Simulation summary

* AuAgI2 (R3m): MACE-MPA-0 (machine-learned potential) energy of formation -0.24 eV per atom
* Cr4GaSiC2 (P-6m2): r²SCAN (remark: doubtful: it includes the strain energy of another functional's geometry) energy of formation -0.01 eV per atom
* 1T-tantalum disulfide: LDA (remark: doubtful: it includes the strain energy of another functional's geometry) energy of formation -1.21 eV per atom [lab value: TaS2 (phase not stated): formation enthalpy -354 kJ/mol (298.15 K)]
* W3MoO12 (Pmm2): GGA-PBEsol energy of formation -2.14 eV per atom
* β-LiPb (Pm-3m): PBE+D3 energy of formation -0.30 eV per atom [lab value: formation enthalpy -61.2 kJ/mol, or -0.317 eV/atom (β-brass type, 298 K)]
* SiGe3 (P-4m2): PET-OMAD-S (machine-learned potential) energy of formation 0.01 eV per atom
* cubic cesium lead bromide: LDA (remark: doubtful: it includes the strain energy of another functional's geometry) energy of formation -1.50 eV per atom
* InAlPCl (R3m): PBE+D3(BJ) energy of formation -0.55 eV per atom
* KCuAs (P63/mmc): SevenNet-l3i5 (machine-learned potential) energy of formation -0.23 eV per atom
* RuCo2Pt3Ni2 (P4mm): MACE-MPA-0 (machine-learned potential) energy of formation -0.03 eV per atom
* HfZrSe4 (P-4m2): r²SCAN energy of formation -1.25 eV per atom
* Co4GeSi3 (R3): GGA-PBE energy of formation -0.38 eV per atom
* Y4AlN5 (R-3m): BLYP energy of formation -1.77 eV per atom
* TiMoCo2Si2 (P21/m): PET-OMat-S (machine-learned potential) energy of formation -0.68 eV per atom
* HfWO5 (Pmma): revPBE (remark: doubtful: it includes the strain energy of another functional's geometry) energy of formation -2.42 eV per atom
* V2Ni (Fm-3m): r²SCAN (remark: doubtful: it includes the strain energy of another functional's geometry) energy of formation 0.50 eV per atom
* Sc2Y2AlN5 (R3m): GGA-PBE (remark: doubtful: it includes the strain energy of another functional's geometry) energy of formation -1.59 eV per atom
* B6N5P (P-6m2): PBE+D3(BJ) energy of formation -0.52 eV per atom
* SnMgO2 (Cm): SevenNet-0+D3(BJ) (machine-learned potential) energy of formation -1.86 eV per atom
* Sn2SSe (Pmmn): GGA-PBE energy of formation -0.41 eV per atom
* Mg2MnMoO6 (P21/c): PBE+U energy of formation -2.43 eV per atom
* InAl5As6 (Pmm2): SCAN (remark: doubtful: it includes the strain energy of another functional's geometry) energy of formation -0.55 eV per atom
* In2Ga2N3Sb (Pm): GGA-PBE energy of formation 0.06 eV per atom
* Zn3Pt3Si2 (Pmmm): MACE-MPA-0 (machine-learned potential) energy of formation -0.31 eV per atom
* ZrRuNiSi2 (I-4m2): SCAN (remark: doubtful: it includes the strain energy of another functional's geometry) energy of formation -0.84 eV per atom
* Sr2ZrRuO6 (I4/m): SevenNet-l3i5 (machine-learned potential) energy of formation -2.51 eV per atom
* Ca2HfSnO6 (Fm-3m): revPBE energy of formation -2.55 eV per atom
* W2S3Se (P-3m1): LDA (remark: doubtful: it includes the strain energy of another functional's geometry) energy of formation -0.91 eV per atom
* Fe2Co3Cu3 (P-4m2): revTPSS (remark: doubtful: it includes the strain energy of another functional's geometry) energy of formation 0.10 eV per atom
* EuTlSSe (R3m): GGA-PBE energy of formation -1.23 eV per atom
* Mn4SeTe3 (P4mm): vdW-DF-cx (remark: not the ground state) energy of formation 0.03 eV per atom
* CaZnAsBr (R3m): LDA energy of formation -0.67 eV per atom